Calculated properties

HISS run on CuAu-I ordered InGaAs2 [P-4m2], vacancy of Ga, net spin 0 μB at charge -1 and 1 μB at charge -2 (remark: the spin is unsure; may be a broken-symmetry spin state) finished: mass-weighted lattice relaxation ΔQ between the -1 and -2 charge states = 9.13 amu^½ Å, maximum displacement of any atom between the q = -1 and q = -2 geometries = 0.45 Å
DD-r²SCAN run on Si (elemental silicon), Ge at an interstitial site, net spin 0 μB at charge +2 and 1 μB at charge +1 (remark: one charge is never the lowest (negative U)) finished: mass-weighted lattice relaxation ΔQ between the +2 and +1 charge states = 3.52 amu^½ Å, maximum displacement of any atom between the q = +2 and q = +1 geometries = 0.38 Å
r²SCAN run on alpha-Al2O3 [R-3c], interstitial Co, net spin 0 μB at charge +3 and 1 μB at charge +2, in a metastable form at charge +2 finished: mass-weighted lattice relaxation ΔQ between the +3 and +2 charge states = 1.34 amu^½ Å, maximum displacement of any atom between the q = +3 and q = +2 geometries = 0.16 Å
HISS run on AlN (aluminium nitride), Sn replacing Al, net spin 1 μB at charge 0 and 0 μB at charge -1 (remark: one charge is never the lowest (negative U)) finished: mass-weighted lattice relaxation ΔQ between the 0 and -1 charge states = 3.81 amu^½ Å, maximum displacement of any atom between the q = 0 and q = -1 geometries = 0.65 Å